DFT results

Task: estimate the DD-RSH-CAM result for Al_Hf in baddeleyite-type hafnium oxide (remark: this method missed its lab check).
Answer: highest thermodynamically stable charge state 1 e and q_min (lowest stable charge state) -1 e

Q: What does DD-RSH-CAM give for B_Al in α-alumina?
A: The highest thermodynamically stable charge state is 4 e and the q_min (lowest stable charge state) is -2 e.

Q: What does r²SCAN with HSE06 band edges give for interstitial Ta in WO3 (space group P21/c) (remark: a lower state may be missing; a further charge may be stable)?
A: The highest thermodynamically stable charge state is 5 e and the q_min (lowest stable charge state) is 4 e.

Task: estimate the HSE06 result for Nb_Ga in wurtzite gallium nitride (remark: a further charge may be stable).
Answer: highest thermodynamically stable charge state 2 e and q_min (lowest stable charge state) 0.00 e

Q: What does DD-RSH-CAM give for Na_i in BN (boron nitride) (space group F-43m) (remark: the carriers may be the host's own; a lower state may be missing; a further charge may be stable; this method missed its lab check)?
A: The highest thermodynamically stable charge state is 1 e and the q_min (lowest stable charge state) is 0.00 e.

Task: estimate the DD-RSH-CAM result for Sr_Ta in B-tantalum pentoxide.
Answer: highest thermodynamically stable charge state 3 e and q_min (lowest stable charge state) -3 e

Task: estimate the HSE06 result for Cr_Zr in monoclinic zirconia (space group P21/c) (remark: this method missed its lab check).
Answer: highest thermodynamically stable charge state 2 e and q_min (lowest stable charge state) -2 e

Task: estimate the DD-RSH-CAM result for Fe on Ga's site in GaAl7N8 (space group Cm) (an ordered alloy) (remark: this method missed its lab check).
Answer: highest thermodynamically stable charge state 1 e and q_min (lowest stable charge state) -1 e